{"formula": "BaS₃Y₂", "sg": "P-3m1", "xc": "PBEsol", "DOS near EF (about ±0.4 eV) [states/eV per atom]": 0.366}
{"formula": "yttrium disilicide", "sg": "P6/mmm", "case": "point defect Re_Y, 25% Re", "xc": "BEEF-vdW", "DOS near EF (about ±0.4 eV) [states/eV per atom]": 0.422}
{"formula": "Nb₅Te₄", "sg": "I4/m", "case": "point defect Se_Te, 1 in 12", "xc": "HSE06", "DOS near EF (about ±0.4 eV) [states/eV per atom]": 0.443}
{"formula": "Al₂La₅Sn", "sg": "I4/mcm", "xc": "HSE06", "DOS near EF (about ±0.4 eV) [states/eV per atom]": 0.794}
{"formula": "C₄HfNbTi₂", "sg": "P-1", "xc": "LDA", "DOS near EF (about ±0.4 eV) [states/eV per atom]": 0.247}
{"formula": "Au₃PtZr₂", "sg": "P4mm", "case": "point defect Hf_Zr (next to 6 Au and 4 Pt), 1 in 8", "xc": "PBEsol", "DOS near EF (about ±0.4 eV) [states/eV per atom]": 0.398}
{"formula": "Ga₆HfV₆", "sg": "Immm", "xc": "MS-B86bl", "DOS near EF (about ±0.4 eV) [states/eV per atom]": 0.824}
{"formula": "CrHfMn₃Zr", "sg": "R3m", "xc": "PBEsol", "DOS near EF (about ±0.4 eV) [states/eV per atom]": 1.034, "spin polarization P close to the Fermi level [%]": 19.45, "maximum atom-resolved spin moment [Bohr magnetons]": 0.921, "ΔH_mix relative to Zr₂CrMn₃ (R-3m) and Hf₂CrMn₃ (R-3m) [meV atom⁻¹]": 0.900}
{"formula": "BaPdAgSn2", "sg": "Cmme", "case": "Au substituting for Pd, 1 in 6", "xc": "LDA", "DOS near EF (about ±0.4 eV) [states/eV per atom]": 0.486}
{"formula": "Hf₂Nb₂S₁₀Zr", "sg": "P3m1", "case": "point defect Vac_S⁰ (site 9 of 10), 45-atom cell", "xc": "HSE06+D3(BJ)", "DOS near EF (about ±0.4 eV) [states/eV per atom]": 0.224}
{"formula": "ZrTiTa12W2", "sg": "Fm-3", "xc": "PBEsol", "DOS near EF (about ±0.4 eV) [states/eV per atom]": 1.011, "ΔH_mix relative to TiTa₆W (Pm-3) and ZrTa₆W (Pm-3) [meV atom⁻¹]": -9.247}
{"formula": "C₃GeSi₈", "sg": "Pmm2", "case": "point defect Vac_C⁰ (next to 2 C), 48-atom cell", "xc": "r2SCAN", "DOS near EF (about ±0.4 eV) [states/eV per atom]": 0.242}
{"formula": "TaZn₇", "sg": "Fm-3m", "xc": "SG4", "DOS near EF (about ±0.4 eV) [states/eV per atom]": 0.333}
{"formula": "Ba₂NiO₆Sb", "sg": "Fm-3m", "case": "point defect Si_Sb, 1 in 4", "xc": "BLYP", "DOS near EF (about ±0.4 eV) [states/eV per atom]": 0.617}
{"formula": "lanthanum aluminum germanide", "sg": "P6₃/mmc", "xc": "PBEsol", "DOS near EF (about ±0.4 eV) [states/eV per atom]": 0.397}
{"formula": "Ag₂Au₂BaMg₆", "sg": "Amm2", "xc": "HSE06", "DOS near EF (about ±0.4 eV) [states/eV per atom]": 0.409}
{"formula": "CoNiRh₂Sc₄", "sg": "C2/m", "xc": "PBEsol", "DOS near EF (about ±0.4 eV) [states/eV per atom]": 0.583}
{"formula": "Hf₂Ni₂Si₃Zr", "sg": "C2/m", "xc": "vdW-DF2", "DOS near EF (about ±0.4 eV) [states/eV per atom]": 0.536}
{"formula": "Au12AgZn3", "sg": "P4/mmm", "case": "neutral Zn-on-Au antisite (site 5 of 5), 32-atom cell", "xc": "PBEsol", "DOS near EF (about ±0.4 eV) [states/eV per atom]": 0.302}
{"formula": "Al₁₂Ru", "sg": "Im-3", "xc": "HISS", "DOS near EF (about ±0.4 eV) [states/eV per atom]": 0.216}
{"formula": "CaO₄Pd₂", "sg": "I4₁/a", "case": "point defect Ca_Pd⁰, 28-atom cell", "xc": "AM05", "DOS near EF (about ±0.4 eV) [states/eV per atom]": 0.830}
{"formula": "NbS", "sg": "P3m1", "case": "Pd substituting for Nb, 1 in 18", "xc": "GFN1-xTB (tight binding)", "remark": "doubtful: it relaxed to a cell whose proportions differ from the given one's by over 8%", "DOS near EF (about ±0.4 eV) [states/eV per atom]": 1.432}
{"formula": "Al₃RhSc₃Si₂", "sg": "P-62m", "case": "point defect Zn_Al, 1 in 9", "xc": "r2SCAN", "DOS near EF (about ±0.4 eV) [states/eV per atom]": 0.302}
{"formula": "Pt₂Se₄Te₂V", "sg": "C2/m", "case": "point defect Bi_Te, 1 in 6", "xc": "rVV10", "remark": "doubtful: this method may have relaxed the cell to another structure than the given one", "DOS near EF (about ±0.4 eV) [states/eV per atom]": 0.489, "spin polarization P close to the Fermi level [%]": 32.65, "total spin magnetic moment of the cell [Bohr magnetons]": 3.167}
{"formula": "Al₃NiPt", "sg": "P3m1", "xc": "MS2", "DOS near EF (about ±0.4 eV) [states/eV per atom]": 0.230}
{"formula": "SbSiV", "sg": "P4/nmm", "xc": "TPSS", "DOS near EF (about ±0.4 eV) [states/eV per atom]": 0.288}
{"formula": "CoHfSi", "sg": "Pnma", "case": "point defect Co_Si⁰, 24-atom cell", "xc": "r2SCAN", "DOS near EF (about ±0.4 eV) [states/eV per atom]": 0.682}
{"formula": "ordered Hf₁.₅Zr₁.₅Fe₄In", "sg": "Cm", "xc": "HSE06", "DOS near EF (about ±0.4 eV) [states/eV per atom]": 0.428, "ΔH_mix relative to Hf₃Fe₄In (R-3m) and Zr₃Fe₄In (R-3m) [meV atom⁻¹]": -7.477}
{"formula": "BaPd2Cd", "sg": "Pmmn", "xc": "r2SCAN", "DOS near EF (about ±0.4 eV) [states/eV per atom]": 0.377}
{"formula": "Ca2Pd4AlGe3", "sg": "P-4m2", "xc": "AM05", "DOS near EF (about ±0.4 eV) [states/eV per atom]": 0.515}
{"formula": "pentacopper silicide", "sg": "Cm", "case": "point defect Vac_Cu⁰ (site 1 of 5), 36-atom cell", "xc": "MS-B86bl", "DOS near EF (about ±0.4 eV) [states/eV per atom]": 0.303}
{"formula": "ordered Hf₀.₂₅Zr₀.₇₅Sb₀.₅As₀.₅", "sg": "P3m1", "case": "point defect Oᵢ⁰, 32-atom cell", "xc": "r2SCAN+rVV10", "DOS near EF (about ±0.4 eV) [states/eV per atom]": 0.323}